DFT results

crystal; space group; functional; result
GaSc₂Zn₁₆; R3m, no. 160; r2SCAN; D(E_F) 0.19 per eV per atom
ordered Hf₂In₀.₅Al₀.₅; C2/m, no. 12; r2SCAN; "ε″ (interband, 0.5 eV) 46; ε″ (interband, 0.75 eV) 38; ε″ (interband, 1 eV) 33; ε″ (interband, 1.25 eV) 29; ε″ (interband, 1.5 eV) 26; ε″ (interband, 2 eV) 21"
F₄MoRb; P2₁/c, no. 14; r2SCAN+U; "Mo–F nearest-neighbor distance 2.03 Å; Rb–F nearest-neighbor distance 2.76 Å"
praseodymium monobismuthide; P4/mmm, no. 123; r2SCAN+rVV10; average interband ε₂ between 800 and 2500 nm 26
Au₄Mg₂YZn; R3̄m, no. 166; r2SCAN; "ε″ (interband, 3 eV) 9.6; ε″ (interband, 5 eV) 4.6"
AlCrMg₁₄O₁₆; Pmmm, no. 47; HSE06; maximum absolute local magnetic moment on Cr (atomic-sphere integration) 3.56 μB
Fe₁₄MnZn; Cmmm, no. 65; r2SCAN; "nearest-neighbour spacing d(Fe–Fe) 2.43 Å; Fe–Zn nearest-neighbor distance 2.50 Å; Mn–Fe nearest-neighbor distance 2.50 Å"
Ge₂InPd₇; I4/mmm, no. 139; r2SCAN; "ε″ (interband, 0.5 eV) 96; ε″ (interband, 0.75 eV) 38; ε″ (interband, 1 eV) 28; ε″ (interband, 1.25 eV) 28; ε″ (interband, 1.5 eV) 30; ε″ (interband, 2 eV) 18"
K2HgCl4·H2O; Pbam; r2SCAN; electron effective mass m* 0.68 m_0
Na₄NiO₆Po; P1̄, no. 2; r2SCAN+U; "energy above the ground-state hull 0.0 meV/atom; density 5.28 g/cc; E_form (SOC) -1.480 eV atom⁻¹"
BaPdCm₂O₅; P4/mbm, no. 127; r2SCAN; "electron effective mass in the ab plane 4.6 m_0; electron effective mass along the c axis 22 m_0"
ClIN₂Sr₄; R3̄m, no. 166; r2SCAN+rVV10; "N 2p orbital occupancy per atom 4.9; occupied N 2p band center relative to the valence band maximum -0.32 eV; I 5p orbital occupancy per atom 5.7; occupied I 5p band center relative to the valence band maximum -3.28 eV; Cl 3p orbital occupancy per atom 5.7; occupied Cl 3p band center relative to the valence band maximum -4.95 eV"
CuSe₄Te; P2/c, no. 13; r2SCAN+rVV10; Fermi-level DOS including spin-orbit effects 0.43 per eV per atom
Cr₂Ir₅Rh; Amm2, no. 38; r2SCAN; "Bader partial charge averaged over Cr sites 1.10 e; Bader partial charge averaged over Rh sites -0.16 e; Bader partial charge averaged over Ir sites -0.41 e"
ordered Zr₀.₂Ti₀.₈Fe; P4/mmm, no. 123; r2SCAN; "V_zz at the Zr nucleus -5.36 ×10²¹ V/m²; asymmetry parameter η of the Zr EFG tensor 0.00; unsigned quadrupole coupling constant (QCC) of Zr 22.8 MHz; highest Zr NQR frequency 6.84 MHz"
F₂ORu; P2₁/c, no. 14; r2SCAN; "Pugh's ratio B/G 1.98; longitudinal speed of sound 4.39 km s⁻¹; transverse acoustic velocity 2.41 km s⁻¹; mean acoustic wave velocity 2.68 km s⁻¹; Debye temperature 341 K; lower limit of lattice thermal conductivity 0.93 W/(m·K)"